Simulation summary

LiIrIn₂ intermetallic (space group Fm-3m)
functional: LAK
remark: not checked against measurements
ballistic conductance per unit area across the (001) plane: 0.775 ×10¹⁵ S/m²
ballistic conductance per unit area across the (110) plane: 0.760 ×10¹⁵ S/m²
ballistic conductance per unit area across the (111) plane: 0.769 ×10¹⁵ S/m²
ballistic conductance per area, mean over all planes: 0.768 ×10¹⁵ S/m²

gas-phase reaction BiMe2(CF3) → BiMe2 + CF3
functional: r2SCAN-D4//PBE0-D3(BJ)
remark: not checked against measurements
bond dissociation enthalpy (BDE) at 298 K: 207.0 kJ/mol

bare W(110) slab, reaction Mo(CO)6 → Mo(CO)6* (between the inhibitors) at a full inhibitor layer of bis(dimethylamino)dimethylsilane (bound by SiMe2(NMe2)2 → SiC4H12N* + C2H6N*; 1.3 per nm²), A = 1.48 nm², P = 10 Pa
functional: transition-state theory on optB88-vdW//r2SCAN+rVV10
remark: not checked against measurements; from a constrained structure, not a true saddle; the inhibitors move aside, over an unknown barrier; the top may be a constrained point on the way into the layer; with estimated vibrations
Arrhenius activation energy of the reaction from the adsorbed state at 250 °C: 0.49 eV
base-10 logarithm of the unimolecular rate constant from the adsorbed state in s⁻¹ at 250 °C: 5.6
log10 of the reverse rate constant in s⁻¹ at 250 °C: -10.4
log10 of the probability of reaction per gas-surface collision at 250 °C: -6.6

second intermediate in the aqueous cleavage of the Si-O bond of SiH(OH)2-OSiH3 (a cluster model of hydrogen silsesquioxane) by H3PO4, 3 further explicit waters, etchant at 1 mol/L, associative path; at this point: adduct
functional: ωB97M-V/SMD//B3LYP-D4
Si(central)–O(leaving) Wiberg index: 0.35
intrinsic atomic orbital (IAO) charge on the Si center: 1.63 e
IAO charge q(O) of the leaving atom: -0.85 e

InGaZnO₄ in a low-density amorphous state at 4.75 g/cm³, O atom (bonded to 2 Ga and 1 Zn; 3.15 Å from the defect) at interstitial H (charge +1; as a hydroxyl; nearest metals Ga at 2.4 Å, In at 2.7 Å, Ga at 3.3 Å, Zn at 3.5 Å and Ga at 3.7 Å)
functional: r2SCAN
remark: not checked against measurements; a learned potential made the glass; without the cell's charged background, about 0.2 eV higher per unit of positive charge; with the core hole its sign may differ
initial-state contribution to the O 1s binding energy shift from the average over O atoms in the defect-free film: 0.19 eV
O 1s binding energy shift without final-state effects, relative to the same atom in the absence of the defect: -0.05 eV

monoclinic ZrO2(010) between TiN(001) electrodes with 5.5 more O per nm², Ti atom (bonded to 1 O at 1.85 Å and 5 N at 2.11 to 2.34 Å; 2.0 Å from the defect's centre; in the electrode's outer plane) at an O vacancy (2.0 Å into the monoclinic ZrO2(010) from the electrode's outer plane) in a stack
functional: r2SCAN ΔSCF
remark: atoms' shifts narrowly missed their lab check; one small model of the interface; includes a wider rearrangement of the stack; atoms move off their sites; the defect has rebonded away from its first site
Ti 2p core-level shift relative to the same atom in the defect-free structure: -0.01 eV

surface dissociation step SiH₂Cl* + * → SiH₂* + Cl* on Co/Si-terminated CoSi₂(110)
functional: harmonic transition-state theory on RPBE//rev-vdW-DF2
lg(k_fwd/s⁻¹) at 200 °C: 6.2
lg(k_fwd/s⁻¹) at 300 °C: 7.4
lg(k_fwd/s⁻¹) at 400 °C: 8.2
common logarithm of the rate constant of the back reaction in s⁻¹ per site, at 300 °C and unit coverages: 8.3

interstitial H in a stack of orthorhombic Hf0.5Zr0.5O2 between TiN(111) electrodes with 5.6 more O per nm², interface 1, 2.6 Å on the electrode side, density per area 6.3×10¹³ cm⁻²
functional: PBEsol
remark: one site in one model; not checked against measurements
defect formation energy at the electrode Fermi level, referenced to H₂ molecules: 1.92 eV

CuAu-I Ga₀.₅Al₀.₅As, boron on the arsenic site, chemically ordered alloy
functional: DD-RSH-CAM
remark: a further charge may be stable
most positive stable charge state: 0.00 e
lower limit of the stable charge states: -2 e

4H-carborundum (space group P6₃mc), complex of fluorine on the carbon site and boron on the silicon site, most stable configuration of each charge state
functional: DD-r2SCAN
remark: not checked against measurements
lowest eigenvalue of the elastic dipole tensor in charge state +2, with the Fermi level at the VBM (positive for lattice expansion): -11.0 eV
middle of the three eigenvalues of the elastic dipole P, charge state q = +2, Fermi level pinned at the VBM, P > 0 for expansion: -6.3 eV
maximum principal elastic dipole, charge +2, E_F − E_VBM = 0 (positive for expansion): 6.3 eV

octafluorocyclobutane adsorbed on bare Rh(111), molecularly adsorbed at 1.01 per nm²
functional: rev-vdW-DF2
remark: the same calculation in r2SCAN+rVV10 missed its lab check
adsorption energy (negative if bound): -0.29 eV

amorphous In-Ga-Zn-O (In:Ga:Zn = 2:1:1), In atom (with a share of the trapped electrons; neighbours O at 2.04, 2.08, 2.20 and 2.22 Å; nearest metal Zn at 2.64 Å; 2.11 Å from the defect) at an O vacancy (charge 0; the missing O was bonded to 3 In and 1 Zn; nearest metals Zn at 1.7 Å, In at 2.1 Å, In at 2.1 Å, In at 2.6 Å and In at 3.5 Å)
functional: LAK on r2SCAN geometries
remark: such values missed their lab check, which had only other elements; a learned potential made the glass
¹¹⁵In NQCC (C_Q): 199 MHz
asymmetry parameter η of the electric field gradient tensor: 0.19

the gas-phase reaction InH2 → InH + H
functional: a collision-limit estimate on r2SCAN-D4//PBE0-D3(BJ)
remark: not checked against measurements
log10 of an upper bound on the high-pressure rate constant in s⁻¹ at 200 °C: -2.2
log10 of an upper bound on the high-pressure rate constant in s⁻¹ at 300 °C: 0.8
log10 of an upper bound on the high-pressure rate constant in s⁻¹ at 400 °C: 3.0

m-hafnium dioxide, iridium on the hafnium site, total spin moment of 0 μB in the +1 charge state and 1 μB in the 0 charge state
functional: DD-r2SCAN
remark: the spin is unsure
mass-weighted displacement ΔQ between charge states +1 and 0: 3.99 amu^½ Å
maximum ionic displacement between the +1 and 0 charge states: 0.41 Å

one added water molecule (whole or as two hydroxyls) in amorphous Ga-Zn oxide (Ga:Zn = 5:1), at a site beside a void where it rests at charge 0 as two hydroxyls, with O bonded to Ga at 1.90 Å, Ga at 1.93 Å, Zn at 2.18 Å, and O bonded to Ga at 1.89 Å, Fermi level at the conduction band minimum, against water vapour
functional: HSE06
remark: a learned potential made the glass; not checked against measurements, and a related check on crystals missed; without dispersion; one site in one model; includes a lasting rearrangement of the glass
charged-state formation energy (q = 0): -0.60 eV

NiSi₂ (nickel disilicide) (space group Fm-3m), substitutional O (O_Ni) in the off-centre configuration
functional: PBEsol + defect scattering theory
remark: not checked against measurements; the real crystal may never be dilute in its defects
residual resistivity per atomic percent in the dilute limit: 30.4 μΩ cm per at.%

Ti(CH2)Cl3 adsorbed on Si-terminated C49-TiSi2(021) (axes a < c < b)
functional: rev-vdW-DF2
C-H bond length of the adsorbed species: 1.11 Å
longest Ti-Cl bond length in the adsorbate: 2.42 Å

defect-free O site near the all-amorphous interface of SiO₂ on InGaZnO₄, 5.6 Å into the amorphous SiO2 from interface 1, total charge +1, reaction: O-H → H on another O, sought towards the channel's middle
functional: r2SCAN + harmonic transition-state theory
remark: one path at one site in one model; the products have a lower arrangement; only H's modes are counted; no tunnelling; not checked against measurements
deuterium kinetic isotope effect (k_H/k_D) for the backward reaction at 125 °C: 3.4
deuterium kinetic isotope effect (k_H/k_D) for the backward reaction at 400 °C: 2.2

a free-standing (100) film of 8 cation layers cut from tetragonal (P42/nmc) Hf0.5Zr0.5O2, indexed on a 3.6 × 3.6 × 5.2 Å cell, Hf and Zr in alternate planes, with 1 H2O taken up on each face per 37 Å² cell
functional: r2SCAN+rVV10
remark: not checked against measurements; it may have no barrier to the lower form; sensitive to the arrangement of H; only metastable
average bond length of 3-fold coordinated O at the surface with the higher vacuum level: 2.09 Å
mean atoms-in-molecules (AIM) charge per O atom bonded to 3 cations at the face whose vacuum level lies higher: -1.31 e
average bond length of OH bonded to 1 cation on the surface with the higher vacuum level: 1.96 Å
⟨q_Bader⟩ for OH coordinated by 1 cation on the higher-E_vac surface: -0.63 e

Mo (molybdenum)
functional: r2SCAN + SOC + Boltzmann transport
carrier mean free path of the electrons at 295 K, as the ρλ product over the electron-phonon resistivity: 11.8 nm
λ_e (current-weighted, T = 295 K): 13.6 nm

L12 TaIr₃ (space group Pm-3m)
functional: r2SCAN + SOC
remark: not checked against measurements
electron-phonon coupling constant λ: 0.209
transport EPC constant λ_tr: 0.209
logarithmic average phonon frequency ω_log: 18.7 meV

reaction Ru(cymene)* → Ru(cyclo[C(C(CH3)2)CHCHC(CH3)CHCH])* + H* on Ru(0001), cymene: p-cymene
functional: rev-vdW-DF2
remark: this method puts whole depositions too far uphill
ΔE_rxn (species adsorbed separately): -0.47 eV

Ir(CH2CHCHCH2)Cp adsorbed on Ir(211)
functional: rev-vdW-DF2
remark: this method missed its lab check on binding energies
harmonic ΔG_ads at 200 °C, 10 Pa: -3.04 eV
harmonic ΔG_ads at 300 °C, 10 Pa: -2.74 eV
harmonic ΔG_ads at 400 °C, 10 Pa: -2.43 eV

the gas-phase dissociation n-C6H14⁺ → CH3CH2CH2CH2CH2⁺ (rearranged) + CH3, parent molecule: hexane
functional: ωB97M-V//ωB97X-D3(BJ)
remark: not checked against measurements
energy change on dissociation at 0 K: 0.76 eV